DFT results

ordered Nb$_{0.5}$Ta$_{0.5}$VO$_4$ [No. 6] was studied in GGA-PBE, where its formation energy equals -2.6 eV/atom.

A neutral missing phosphorus atom ($\mathrm{V_{P}}$) in Hf$_2$Si$_2$PI [No. 99] (supercell size: 24 atoms, reference: pure elements) was studied in GGA-PBE, where its formation energy equals 2.1 eV.